First-principles data

LuScSi$_2$O$_7$ (C2/c), C2-ordered, unlike-pair fraction 33% | DFT-PBEsol (remark: doubtful: a label or description may not fit the structure that was computed) | energy difference ΔE with respect to the C2 arrangement having 100% dissimilar-atom pairs: 9.074 meV per atom